Q: What does DD-RSH-CAM give for a germanium dopant on a tellurium site (GeTe) in α-As2Te3 in C2/m (4i site, CN = 3 (As), mean d = 2.80 Å) (remark: this charge state isn't settled)?
A: The distance from the Ge atom to its nearest neighbour, As (charge +2) is 2.53 Å, the displacement of the Ge atom from the lattice site (charge +2) is 1.41 Å, the distance from the Ge atom to its nearest neighbour, As (charge -2) is 2.54 Å and the displacement of the Ge atom from the lattice site (charge -2) is 0.25 Å.